Calculated properties

Formula & Space group & Case & Functional & Result \\
\hline
Zn$_{2}$CdMgO$_{4}$ & P1 & neutral vacant zinc site (site 1 of 2), vs. pure elements, 32 atoms/cell & PET-OMat-S (machine-learned potential) & defect formation energy 5.65 eV \\
ordered In$_{0.5}$Ga$_{0.5}$N & P3m1 & substitutional silicon impurity at the nitrogen site (next to 1 Ga and 3 In), (0001) biaxial strain ε$_{∥}$ = +0.75% (ordered-cell indexing), 1 of 18 sublattice sites & MACE-MPA-0 (machine-learned potential) & substitution energy E$_{sub}$ 3.67 eV \\